CoRh₆Pt (#12) | r2SCAN meta-GGA | log moment slope with log volume: 2.00 | hydrostatic bulk modulus: 259 GPa